At the DFT-r2SCAN level, Hf3BSe3 (space group P21/m) shows a total magnetic moment per atom of 0.00 Bohr magnetons per atom.
At the DFT-r2SCAN level, Na3AuGe4 (space group Pmmn) shows a total magnetic moment per atom of 0.00 Bohr magnetons per atom.
At the r2SCAN+rVV10 level, BaSm2Te4 (space group Pnma) (remark: 4f moments left out) shows a total magnetic moment per atom of 0.00 Bohr magnetons per atom.
According to DFT-r2SCAN, FePd9Ga2 (space group P4/mmm) (remark: the magnetic order is undecided) has a total magnetic moment per atom of 0.00 Bohr magnetons per atom.
According to DFT-r2SCAN, La6Fe9Al4As (space group I4/mcm) (remark: the magnetic order is undecided) has a total magnetic moment per atom of 0.00 Bohr magnetons per atom.
According to DFT-r2SCAN, V2Rh5Si (space group Pbam) has a total magnetic moment per atom of 0.00 Bohr magnetons per atom.
According to r2SCAN+rVV10, BaSm2Se4 (space group Pnma) (remark: 4f moments left out) has a total magnetic moment per atom of 0.00 Bohr magnetons per atom.
At the DFT-r2SCAN level, Sc2MnNi3 (space group P63/mmc) shows a total magnetic moment per atom of 0.59 Bohr magnetons per atom.
According to r2SCAN+U, Rb7Na4SrCe4F24 (space group Cmm2) (remark: the magnetic order is undecided) has a total magnetic moment per atom of 0.12 Bohr magnetons per atom.
At the DFT-r2SCAN level, Y2GaSi (space group P21/m) (remark: the magnetic order is undecided) shows a total magnetic moment per atom of 0.00 Bohr magnetons per atom.
At the DFT-r2SCAN level, AcCuGa6 (space group P4/mmm) shows a total magnetic moment per atom of 0.00 Bohr magnetons per atom.
According to r2SCAN+U, MnTiO3 (space group R3c) has a total magnetic moment per atom of 0.00 Bohr magnetons per atom.
At the DFT-PBEsol level, Ba16Hf7RuO32 (space group P4/mmm) (remark: the magnetic order is undecided) shows a total magnetic moment per atom of 0.04 Bohr magnetons per atom.
At the r2SCAN+rVV10 level, CuMg2InSe4 (space group I-42m) shows a total magnetic moment per atom of 0.00 Bohr magnetons per atom.
At the r2SCANh level, glaserite-type Rb3NaRu2O8 shows a total magnetic moment per atom of 0.00 Bohr magnetons per atom.
According to r2SCANh, Mg7CdZn4O12 (space group P3m1) has a total magnetic moment per atom of 0.00 Bohr magnetons per atom.